First-principles data

[LDA] CsHSe (R3m, No. 160) (remark: doubtful: it relaxed to a cell whose proportions differ from the given one's by over 8%): lowest optical phonon at the zone centre (negative if imaginary) = 64.30 cm⁻¹
[HSE06] SrCaAg3 (010) surface (Cmcm, No. 63), thickness t = 13.9 Å (remark: doubtful: it includes the strain energy of another functional's geometry): surface energy = 0.5 J/m²
[HSE06] Ba3Ti2S7 (I4/mmm): calculated widest gap near the Fermi level = 0.615 eV, calculated gap between filled and empty levels = 0.615 eV
[r2SCAN] Ag3Mn3VSe8 (R-3m, No. 166), Vac_{Se}^× (6-fold site), 30 atoms per supercell: mean outward shift of the defect site's first shell of neighbours = -0.027 Å, largest shift of a host atom = 0.272 Å
[HSE06] Fe5Ni3B4 (Amm2, No. 38), V_{Fe}^× (site 4 of 4), 36 atoms per supercell: density of states within about 0.4 eV of the Fermi level = 0.272 states/eV per atom, spin polarisation near the Fermi level = -18.85 %, net spin moment of the cell = 39.52 μB, largest spin moment on one atom = 3.110 μB
[r2SCAN] PdAg15 (P-6m2): density of states within about 0.4 eV of the Fermi level = 0.291 states/eV per atom
[r2SCAN+D3(BJ)] Zr3O2 (R-3c), (10-11) surface, 9.2 Å film: density of states within about 0.2 eV of the Fermi level = 0.547 states/eV per atom
[HSE06] Sr2Pt4Ga3Bi (C222, No. 21), Zn_{Ga} (4-fold site), 1 out of 9: density of states within about 0.4 eV of the Fermi level = 0.353 states/eV per atom
[r2SCAN] MgSn4Te5 (R-3m), (11-20) surface, 6.6 Å film: surface energy = 0.4 J/m²
[optPBE-vdW] ordered ZnSiP1.5Sb0.5 (C2, No. 5): formation energy = -0.2 eV per atom
[HISS] FrKAg2Te2 (P-3m1, No. 164), S_{Te}, 1 out of 8: calculated widest gap near the Fermi level = 1.448 eV, calculated gap between filled and empty levels = 1.448 eV
[HISS] HfSn2GeO8 (Cmmm, No. 65), Hf_{Sn}^×, 24 atoms per supercell: calculated widest gap near the Fermi level = 5.073 eV, calculated gap between filled and empty levels = 5.073 eV